Computed values

r2SCAN with a full core hole gives an O atom (of a hydroxyl; neighbours Ga at 1.85 Å (which has 4 O), In at 2.21 Å (5 O); H at 0.967 Å; 0.97 Å from the defect) at interstitial H (charge +1; as a hydroxyl; nearest metals Ga at 2.5 Å, In at 2.7 Å, Zn at 3.0 Å, In at 3.2 Å and Ga at 3.6 Å) in a-InGaZnO4 obtained at a quenching rate of 270 K ps⁻¹ (broadening of 1 eV, energy axis shifted so the ZnO peak matches experiment) (remark: such values missed their lab check; a learned potential made the glass) an oxygen K-edge XAS onset (0.25 Mb cross-section threshold) of 533.78 eV, an O K-edge XAS centroid (528–548 eV) of 539.34 eV, an E_peak (O K-edge XAS, peak 1 of 2) of 536.4 eV and an O K-edge NEXAFS peak energy (2nd peak out of 2) of 538.2 eV.